First-principles data

compound & space group & method & net moment [μB per atom] \\
\hline
TiMnFePt & Pmmm, orthorhombic & AM05 & 1.11 \\